Formula & Space group & Theory & Wavenumber of the lowest-lying optical phonon at the Brillouin zone centre (negative if imaginary) [cm-1] \\
\hline
CuMg3Pt2 & Cmmm & PET-OMat-S (machine-learned potential) & 64.66 \\